Simulation summary

1. Ca2AlCrO5 (Ima2), at 300 K: r2SCAN+U phonon frequency below which 50% of the heat is carried for a grain size of 100 nm 103 1/cm, phonon frequency below which 90% of the heat is carried for a grain size of 100 nm 409 1/cm
2. VTe (P4/nmm), at 600 K: r2SCAN+rVV10 phonon frequency below which 50% of the heat is carried for a grain size of 100 nm 55 1/cm, phonon frequency below which 90% of the heat is carried for a grain size of 100 nm 234 1/cm
3. Tm2Ge2O7 (P4_12_12), at 300 K: r2SCAN meta-GGA phonon frequency below which 50% of the heat is carried for a grain size of 100 nm 62 1/cm, phonon frequency below which 90% of the heat is carried for a grain size of 100 nm 125 1/cm
4. MgNiGeO4 (Imma), at 600 K: r2SCAN+U phonon frequency below which 50% of the heat is carried for a grain size of 100 nm 123 1/cm, phonon frequency below which 90% of the heat is carried for a grain size of 100 nm 296 1/cm
5. Mg2GeS4 (Pnma), at 300 K: r2SCAN meta-GGA phonon frequency below which 50% of the heat is carried for a grain size of 100 nm 68 1/cm, phonon frequency below which 90% of the heat is carried for a grain size of 100 nm 170 1/cm
6. Li2PdP2O7 (Imma), at 600 K: r2SCAN meta-GGA phonon frequency below which 50% of the heat is carried for a grain size of 100 nm 62 1/cm, phonon frequency below which 90% of the heat is carried for a grain size of 100 nm 284 1/cm
7. TiSnO4 (I-4m2), at 300 K: r2SCAN meta-GGA phonon frequency below which 50% of the heat is carried for a grain size of 100 nm 110 1/cm, phonon frequency below which 90% of the heat is carried for a grain size of 100 nm 282 1/cm
8. CaCr2Se4 (P2/m), at 600 K: r2SCAN meta-GGA phonon frequency below which 50% of the heat is carried for a grain size of 100 nm 82 1/cm, phonon frequency below which 90% of the heat is carried for a grain size of 100 nm 166 1/cm
9. CuGaCr4Se8 (F-43m), at 600 K: r2SCAN meta-GGA phonon frequency below which 50% of the heat is carried for a grain size of 100 nm 58 1/cm, phonon frequency below which 90% of the heat is carried for a grain size of 100 nm 122 1/cm
10. LaAlO3 (Imma), at 600 K: r2SCAN meta-GGA phonon frequency below which 50% of the heat is carried for a grain size of 100 nm 262 1/cm, phonon frequency below which 90% of the heat is carried for a grain size of 100 nm 511 1/cm
11. Dy3BeCrS7 (P6_3), at 300 K: r2SCAN meta-GGA phonon frequency below which 50% of the heat is carried for a grain size of 100 nm 45 1/cm, phonon frequency below which 90% of the heat is carried for a grain size of 100 nm 183 1/cm
12. NaYMgWO6 (P2_1), at 600 K: r2SCAN meta-GGA phonon frequency below which 50% of the heat is carried for a grain size of 100 nm 66 1/cm, phonon frequency below which 90% of the heat is carried for a grain size of 100 nm 212 1/cm